{"formula": "Mg2Cd2Te3Se", "sg": "C2", "xc": "PBE+D3", "atomic volume [Å³ per atom]": 32.6}
{"formula": "Ti", "sg": "P6/mmm", "xc": "DFT-PBEsol", "lattice parameter a [angstrom]": 4.512, "c [angstrom]": 2.798, "calculated density [g cm⁻³]": 4.834, "mean NN distance [angstrom]": 2.669, "min. internuclear distance [angstrom]": 2.605, "expt.": "a = 4.625, c = 2.813 Å (ω); Ti (P63/mmc): density 4.5 g/cm³ (298 K)"}
{"formula": "Al3In", "sg": "I4/mmm", "xc": "DFT-PBE", "remark": "doubtful", "D(E) averaged from about 0.4 eV below to about 0.4 eV above EF [states/eV per atom]": 0.440}
{"formula": "body-centered cubic Mo", "case": "(111)-oriented surface, 6.3 Å film", "xc": "DFT-PBE", "D(E) averaged from about 0.2 eV below to about 0.2 eV above EF [states/eV per atom]": 1.067}
{"formula": "LiInTe2", "sg": "P3m1", "xc": "PET-OMat-S+D3(BJ) (machine-learned potential)", "c44 [GPa]": 7.22, "isotropic Poisson ratio (VRH)": 0.337, "polycrystalline longitudinal sound velocity [km s⁻¹]": 2.787, "transverse sound velocity vt of the polycrystalline aggregate [km s⁻¹]": 1.383, "θD^el [K]": 145.9}
{"formula": "bcc Sr", "case": "(110)-oriented surface, 16.5 Å film", "xc": "DFT (LDA)", "remark": "doubtful: it includes the strain energy of another functional's geometry", "surface energy [J/m^2]": 0.42}
{"formula": "alpha-NaAlO2", "case": "Ga atom occupying an Al lattice site, 1 in 16", "xc": "r²SCAN+D3(BJ)", "computed largest Eg near the Fermi energy [eV]": 5.882, "computed highest occupied to lowest unoccupied eigenvalue gap [eV]": 5.882}
{"formula": "NbSnS4", "sg": "P2/m", "case": "ultrathin sheet, 1 layer", "xc": "rev-vdW-DF2", "cleaving energy [J/m^2]": 0.40}
{"formula": "InI", "sg": "Cmcm", "case": "(010)-oriented surface, 6.2 Å film", "xc": "MACE-MPA-0 (machine-learned potential)", "surface energy [J/m^2]": 0.04}
{"formula": "TiSnS3Se", "sg": "P3m1", "xc": "PBE+D3(BJ)", "computed highest occupied to lowest unoccupied eigenvalue gap [eV]": 0.046}
{"formula": "NiS", "sg": "P42/mmc", "case": "(101)-oriented surface, 14.2 Å film", "xc": "DFT-PBEsol", "work function Φ [eV]": 5.46}
{"formula": "La2InGaO6", "sg": "R-3", "xc": "revPBE", "remark": "doubtful: the cell is unstable against strain in DFT", "incompressibility [GPa]": 122}